{"compound": "vacuum-separated HfO2 (011) slab containing 8 cation planes and constructed from the non-centrosymmetric orthorhombic structure (space group Pca2_1)", "system": "polar axis [001], no adsorbates", "method": "r2SCAN+rVV10", "remark": "not checked against measurements; includes the effect of the field from its faces' net charge; it may have no barrier to the lower form; only metastable", "excess stress per surface in the direction of the 5.22 Å cell edge (positive values tensile) [N/m]": -2.29, "excess stress per surface transverse to the 5.22 Å cell edge (positive values tensile) [N/m]": 2.32, "excess shear stress abs(σ_12) per slab surface (axis 1 along the 5.22 Å lattice vector) [N/m]": 2.46}